Calculated properties

When monoclinic CrMnNbTe4 in Cm, No. 8 is calculated with r2SCAN, the largest spin moment within a sphere is 4.21 μB.
We ran HSE06 on monoclinic O15P5Sn2 in Pc, No. 7 and found that its theoretical band gap is 1.8 eV.